Computed values

compound; space group; case; functional; remark; result
amorphous InGaZnO4 cooled from the melt at 3 K/ps; -; "O atom (bonded to 2 In and 2 Ga; 3.04 Å from the defect) at interstitial H (charge -1; as a hydroxyl; nearest metals Ga at 2.4 Å, Ga at 2.4 Å, In at 2.6 Å, In at 2.7 Å and In at 2.9 Å)"; HSE06 on r²SCAN geometries; "such values missed their lab check; a learned potential made the glass; metals trap two of the electrons, and in HSE06 such forms are almost never as stable as charge +1"; ¹⁷O quadrupolar coupling constant C_Q 2.15 MHz
Ir3Sn7; #229; structure optimized with r2SCAN; HSE06 + Boltzmann transport with a constant mean free path; "the same calculation in r2SCAN missed its lab check; its Fermi surface is small, so slight doping could change this greatly"; normal Hall coefficient at 295 K (low field, negative for n-type conduction) 423 ×10⁻¹⁰ m³/C
amorphous SiO2 surface bearing 4.1 OH groups per nm²; -; "reaction O-H* + AlMe2(OiPr) → O-AlMe2* + iPrOH (AlMe2(OiPr) = isopropoxodimethylaluminium) at a full inhibitor layer of acetic acid (bound by AcOH + OH* → C2H3O2* + H2O; 3.4 per nm²), less one molecule per cell,, 10 Pa gas pressure, 1.45 nm² cell"; transition-state theory on ωB97M-V//r²SCAN+rVV10; "not checked against measurements; one patch of a glass that a learned potential made; the slab has a lower form; with estimated vibrations"; "log10 of the site-normalised net rate (s⁻¹) at 150 °C, parallel reactions not considered 4.4; log10 of the site-normalised net rate (s⁻¹) at 250 °C, parallel reactions not considered 4.3; log10 of the site-normalised net rate (s⁻¹) at 350 °C, parallel reactions not considered 4.1"
Al3Sc; #221; vacancy-mediated Au diffusion, substitutional on the Al site, paired with an Al vacancy, chemical potentials limited by the elemental phases or spontaneous vacancy formation, competing compounds neglected; PBEsol on r²SCAN geometries; "the same calculation in r2SCAN missed its lab check; diffusion in real samples may be far faster"; "activation energy of diffusion with equilibrium vacancies, Al-rich 2.82 eV; activation energy of diffusion with equilibrium vacancies, Sc-rich 2.19 eV"
alpha-Al2O3; -; point defect N_O, 1E20 defects/cc, defect charge -1, free-carrier scattering off; r²SCAN + T-matrix and Boltzmann transport; "this method missed its lab check on dopants that give free carriers; the defect's scattering is probably a little low"; "mean inverse phonon lifetime at 2 THz from defect-induced force-constant changes alone 0.023 ns⁻¹; mean inverse phonon lifetime at 3 THz from defect-induced force-constant changes alone 0.13 ns⁻¹; mean inverse phonon lifetime at 4 THz from defect-induced force-constant changes alone 0.52 ns⁻¹; mean inverse phonon lifetime at 6 THz from defect-induced force-constant changes alone 5.8 ns⁻¹; mean inverse phonon lifetime at 8 THz from defect-induced force-constant changes alone 26 ns⁻¹; mean inverse phonon lifetime at 12 THz from defect-induced force-constant changes alone 72 ns⁻¹"
clean Si(001)-(2×1) surface; -; reaction NH3(g) → NH2* + H* (dissociative adsorption) at neighbouring atoms of two dimers in one row (bare Ge and bare Ge), lateral cell area of 2.36 nm²; transition-state theory on HSE06-D3(BJ)//r²SCAN+rVV10; "r2SCAN+rVV10 missed its lab check on barriers; a state with two lone dangling bonds may have a lower, spin-polarized form"; "base-10 logarithm of the per-site rate (s⁻¹, per free site) of barrier crossing from the gas at 1 Torr and 600 °C 1.6; base-10 logarithm of the per-site rate (s⁻¹, per free site) of barrier crossing from the gas at 1 Torr and 800 °C 1.7; base-10 logarithm of the per-site rate (s⁻¹, per free site) of barrier crossing from the gas at 1 Torr and 1000 °C 1.9"
Y on W's site in amorphous W2N; -; mean over sites; PBEsol on r²SCAN geometries; "not checked against measurements; a learned potential made the glass; only 2 sites gave a value; sites were chosen for an easy hop of the host's atom"; "jump barrier into an adjacent tungsten vacancy 0.57 eV; vacancy-hop activation energy relative to W self-diffusion (migration barrier difference minus binding energy) -2.37 eV"
polar orthorhombic (Pca21) HfO2 with Zr on 25% of the cation sites, with the dopants filling adjacent cation planes in turn, normal to the polar phase's a axis; -; stress-free, Hf24Zr8O64 cell; HSE06 hybrid DFT; -; "a-axis lattice constant 5.250 Å; unit-cell edge b 5.040 Å; unit-cell edge c 5.067 Å"
amorphous In2O3 (a-In2O3); -; "O atom (bonded to 4 In; 3.04 Å from the defect) at an O vacancy (charge 0; the missing O was bonded to 3 In; nearest metals In at 1.7 Å, In at 2.1 Å, In at 2.3 Å, In at 3.3 Å and In at 4.0 Å)"; LAK on r²SCAN geometries; "such values missed their lab check; a learned potential made the glass; the structure isn't a minimum in HSE06; it may ionize in a larger cell"; ¹⁷O quadrupolar coupling constant C_Q -1.34 MHz
AbA CbC-stacked heterobilayer of Janus H-WSTe (Te-W-S from bottom to top) on WSe2; -; atomic planes listed from the bottom, A/B/C for anions, layers strained to share one in-plane unit cell; r²SCAN+rVV10; not checked against measurements; "stacking energy relative to AbA BaB 33.83 meV per unit cell; vdW gap d_vdW (atomic plane to atomic plane) 3.635 Å; dipole potential step (upper vacuum relative to lower vacuum) -1360.4 mV; in-plane rigid-layer mode frequency 7.3 cm-1; rigid-layer breathing mode frequency 22.4 cm-1; areal density of electrons transferred from the bottom to the top layer -3.64 ×10¹² cm⁻²"
2H-WSe2; P63/mmc; interstitial Ta; HSE06 hybrid DFT; "a lower state may be missing; spin-orbit coupling matters here, and is left out; less sure for a partly filled d or f shell; a charge may not be stable; this method missed its lab check"; "transition level ε(-2/0) measured from the VBM 1.38 eV; transition level ε(-2/0) measured down from the CBM 0.13 eV"
the Ir adatom on fcc Ir(100); -; in a larger cell of 175 sites, ideal cut; r2SCAN meta-GGA; "not checked against measurements; uses lower magnetic states in which it wasn't relaxed"; bulk-referenced formation energy 0.71 eV
amorphous In-Ga-Zn-O (In:Ga:Zn = 2:3:1); -; "O atom (bonded to 1 In and 2 Ga; 3.16 Å from the defect) at an O vacancy (charge 0; the missing O was bonded to 2 In, 1 Ga and 1 Zn; nearest metals Ga at 1.6 Å, In at 1.7 Å, Zn at 2.1 Å, In at 2.5 Å and In at 3.5 Å)"; HSE06 on r²SCAN geometries; "such values missed their lab check; a learned potential made the glass"; ¹⁷O quadrupolar coupling constant C_Q 4.97 MHz
dissociative attachment process e + CF3COOH → F + CF2C(O)OH⁻ in the gas phase; -; parent molecule: trifluoroacetic acid; B2GP-PLYP-D3(BJ)//ωB97X-D3(BJ); not checked against measurements; 0 K thermochemical threshold energy 3.27 eV
HF2⁻ attack on a TaO(OH)2-OTaO(OH)2 cluster representing Ta2O5 with Ta–O bond rupture in aqueous medium; -; 3 additional explicit waters, etchant concentration 1 mol/L, via initial coordination of the entering group to the metal; r²SCAN-D4/SMD//B3LYP-D4; "this method missed its lab check; no saddle was found, so a constrained structure stands in for it; includes the metal's uptake of water; the metal may hold too few waters; forms with a further bridge, which can be much lower, were left out"; TS4 Gibbs energy ΔG referenced to the separate reactants at 25 °C (Ta–O bond rupture) -77.1 kJ mol⁻¹
wurtzite GaN; P63mc; Sb on Ga's site, charge +2, no free-carrier scattering, averaged over directions; r²SCAN + T-matrix and Boltzmann transport; "this method missed its lab check on dopants that give free carriers; the defect's scattering is probably a little low"; "defect density threshold for 10% suppression of κph at room temperature 1.4e+19 cm^-3; defect density threshold for 50% suppression of κph at room temperature 2e+20 cm^-3"
Ruddlesden-Popper-type Ba3Ti2O7; -; (001) film coherently strained by -2% in plane, I4/mmm, undistorted RP cell frame with a ≤ b; r²SCAN+rVV10; "this method missed its lab check; r2SCAN+rVV10 missed a lab check of how strain shifts anatase's soft mode"; "soft-mode wavenumber along a 84 cm-1; polar soft-mode frequency ωSM along b 84 cm-1; soft-mode frequency (E ∥ c) 140 cm-1; soft-mode fraction of the ionic dielectric constant along a 0.49; Δε_soft/ε_ion along b 0.49; fraction of the c-axis ionic permittivity due to the soft mode 0.23"
oxygen-deficient Y-doped rutile TiO2 (2 Ti-site Y and 1 O vacancy in 8 f.u.); -; +2% biaxially strained (001) film, most stable arrangement identified, orthorhombic Imm2, axes as in ideal rutile, taking a ≤ b; DFT (PBEsol); "the same calculation in r2SCAN+rVV10 missed its lab check; r2SCAN+rVV10 missed a lab check of how strain shifts anatase's soft mode; undoped rutile TiO2 comes out much too soft"; "soft-mode wavenumber along a 205 cm-1; polar soft-mode frequency ωSM along b 205 cm-1; soft-mode frequency (E ∥ c) 134 cm-1; soft-mode fraction of the ionic dielectric constant along a 0.57; Δε_soft/ε_ion along b 0.57; fraction of the c-axis ionic permittivity due to the soft mode 0.20"
elementary step Mo(CH3)F5* + H* → MoF5* + CH4* on Mo(111); -; -; optB88-vdW//rev-vdW-DF2; "the same calculation in rev-vdW-DF2 missed its lab check; a much lower path may exist; further bonds break past the saddle"; ETS − EIS, with the reactants adsorbed separately as the initial state 1.10 eV
gaseous W(NEt2)5; -; -; ωB97M-V//PBE0-D3(BJ); -; spin multiplicity of the lowest-energy spin state 2
bare Cu(111) versus β-Si3N4(0001) with 6.0 OH and 6.0 NH per nm²; -; initial uptake of (cyclopentadienyl)trimethoxohafnium with no inhibitor, precursor at 10 Pa; transition-state theory on r²SCAN+rVV10 (no better than guessing on published processes); "this method missed its lab check on sticking probabilities; first steps on ideal surfaces, not a film's selectivity; the limits are for a further step that takes 1 s or no time; the slab has a lower form; this approach missed its lab check on selectivity"; "log₁₀ of uptake rate on Cu(111) over hydroxylated Si3N4 (lower limit, 150 °C) -1.7; log₁₀ of uptake rate on Cu(111) over hydroxylated Si3N4 (lower limit, 250 °C) -5.0; log₁₀ of uptake rate on Cu(111) over hydroxylated Si3N4 (lower limit, 350 °C) -5.5; upper-bound estimate of the decadic logarithm of the uptake-rate ratio of Cu(111) to hydroxylated Si3N4 at 150 °C -0.2; upper-bound estimate of the decadic logarithm of the uptake-rate ratio of Cu(111) to hydroxylated Si3N4 at 250 °C -1.2; upper-bound estimate of the decadic logarithm of the uptake-rate ratio of Cu(111) to hydroxylated Si3N4 at 350 °C -1.3"
Si-terminated Mo3Si(110) with one Mo atom 0.6 Å below the surface replaced by S; -; optimized geometry has S off its nominal site; RPBE on rescaled rev-vdW-DF2 geometries; "the same calculation in rev-vdW-DF2 missed its lab check on pure metals; metastable, as the impurity lies lower away from the site"; "E_f(S_Mo) referenced to H2S(g) − H2(g) and solid Mo 1.38 eV; seg. energy (ref. like site at depth 4.1 Å, negative favors this site) -0.80 eV"
gas-phase dissociative electron attachment e⁻ + TiF4(PMe3) → TiF3(PMe3)⁻ + F; -; -; ωB97M-V//ωB97X-D3(BJ); not checked against measurements; 0 K thermochemical threshold energy 4.92 eV
the gas-phase dissociation MoO(OH)⁻ → MoO⁻ + OH; -; -; ωB97M-V//ωB97X-D3(BJ); "not checked against measurements; a ground state's spin is unsure"; ΔE of dissociation at 0 K 4.84 eV
aqueous equilibrium [Sb(OH)4]⁻ + C6H6O2 ⇌ [Sb(C6H4O2)(OH)2]⁻ + 2 H2O; -; ligand, in any protonation state: catecholate; PBE0-D3(BJ)/SMD//B3LYP-D4 with 12 explicit outer waters; not checked against measurements, and ωB97M-V/SMD's mean absolute error on binding constants is 1.8 log units; decimal logarithm of the equilibrium constant K at 25 °C 9.9
F atom loss from gaseous IrO2F2 to form IrO2F; -; -; ωB97M-V//ωB97X-D3(BJ); not checked against measurements; energy required to break the bond at T = 0 K 2.12 eV
La-substituted wurtzite GaN (16.7% cation-site substitution); -; (0001) epitaxial film, biaxial strain of -3%, alloy modelled by one Ga40La8N48 SQS, spatially uniform P reversal passing through hexagonal BN-like layers; HSE06 on r²SCAN+rVV10 geometries; not checked against measurements; activation barrier for ferroelectric switching 447.1 meV per formula unit
Si(111) surface with each topmost Si atom capped by a single CH3; -; etch step (*Si)3Si(CH3) + HCl(g) → (*Si)2SiCl(CH3) + *SiH (HCl breaking the Si-Si back bond), 1.15 nm² slab model; transition-state theory on r²SCAN+rVV10; this method missed its lab check on barriers; "log10 reaction rate (s⁻¹ per free site, from gas, 1 Torr, 25 °C) -30.6; log10 reaction rate (s⁻¹ per free site, from gas, 1 Torr, 250 °C) -16.4; log10 reaction rate (s⁻¹ per free site, from gas, 1 Torr, 600 °C) -8.8; log10(k/s⁻¹) for barrier crossing from the adsorbed state at 25 °C -23.8"
wurtzite AlN; -; point defect Hg_Al, N↑ − N↓ equivalent to 2 μB at q = +1 and 1 μB at q = 0; r²SCAN + one-dimensional multiphonon theory with HSE06 coupling; "other routes probably dominate; such values missed their lab check badly, and real capture can be far faster"; direct multiphonon-emission cross section for valence-band hole capture at room temperature, q = 0 1.2e-17 cm²
La in place of Zr in a stack of (010) monoclinic ZrO2 between (001) TiN electrodes; -; in m-ZrO2, 10.7 Å from the outermost atomic plane of the electrode at interface 2, coordinated by 7 O, 9.2×10¹³ cm⁻²; r2SCAN meta-GGA; one site in one model; "defect charge q for the Fermi level at that of the electrode -1 e; number of electrons transferred from the defect to the electrode (Bader) -0.37; Q_Bader(La) 2.14 e; closest-neighbor bond length of the La atom, to O 2.27 Å"
diamond-cubic Ge; #227; point defect Re_Ge; HSE06 hybrid DFT; "an unsure finite-size correction; spin-orbit coupling matters here, and is left out; less sure for a partly filled d or f shell; this method missed its lab check"; "transition level ε(-1/0) measured from the VBM 0.10 eV; transition level ε(-1/0) measured down from the CBM 0.66 eV"
H interstitial in 2:2:1 (In:Ga:Zn) amorphous In-Ga-Zn oxide; -; mean of 8 sites, each with 2 In nearest neighbours; HSE06 hybrid DFT; "a learned potential made the glass; probably too shallow; leaves out levels buried in the valence band"; filled Kohn-Sham level of H relative to the conduction band minimum, charge -1 -2.09 eV